Calculated properties

When V<sub>7</sub>Mn<sub>6</sub>Fe<sub>2</sub>(118) surface (I4/mmm) is calculated with r2SCAN meta-GGA, the γ<sub>surf</sub> is 2.60 J/m^2.
We ran the study of a defect (r2SCAN, against HSE06's band edges, with one trapped carrier's self-interaction removed) on a F interstitial defect (F<sub>i</sub>) in MgAl<sub>2</sub>SiN<sub>4</sub> (Pc) and found that its defect formation energy (DFE) with E<sub>F</sub> at the center of the band gap, under defect-favoring growth conditions is 3.20 eV and its fluorine interstitial defect formation energy relative to the pure element, with the Fermi level at midgap is -1.66 eV.
We ran the study of a defect (r2SCAN+rVV10, against HSE06's band edges) on a H interstitial defect (H<sub>i</sub>) in CuHgBeGaTe<sub>4</sub> (I-4) and found that its defect formation energy (DFE) with E<sub>F</sub> at the center of the band gap, under defect-favoring growth conditions is 1.72 eV.
We ran r2SCAN meta-GGA on Be<sub>4</sub>ThN<sub>4</sub> (P4/nbm) and found that its formation energy from the elements is -1.36 eV per atom.
When Nb<sub>20</sub>Co<sub>3</sub>Pt<sub>6</sub>Al (Pm) is calculated with r2SCAN meta-GGA, the formation energy from the elements is -0.40 eV per atom.
When the (810) surface of Ti3BO (Pnma) is calculated with r2SCAN meta-GGA, the vacuum work function is 3.34 eV.
When Zr<sub>5</sub>Pb<sub>2</sub>B<sub>8</sub> (P3m1) is calculated with r2SCAN meta-GGA, the modulus of rigidity (G) is 129 GPa and the elastic modulus is 308 GPa.
We ran r2SCAN+rVV10 on Nb<sub>4</sub>AsSe (Pmma) and found that its volume is 18.2 Å^3/atom.